{"compound": "Pb2HgO2I2", "space_group": "C2/m", "method": "r²SCAN+rVV10", "remark": "doubtful", "harmonic mean of the directional hole effective masses [m_e]": 0.864}
{"compound": "Pd", "space_group": "R-3m", "method": "r2SCAN", "intrinsic resistivity at 300 K [μΩ-cm]": 16.9, "expt.": "Pd (Fm-3m): resistivity = 11 μΩ cm (bulk)"}
{"compound": "Mg2Mn5Se2Te5", "space_group": "R3m", "method": "r2SCAN", "remark": "not the ground state", "maximum spin magnetic moment on a single atom [Bohr magnetons]": 4.624}
{"compound": "Ta2MoC2Si", "space_group": "I4mm", "method": "r2SCAN", "computed bandgap [eV]": 0.00}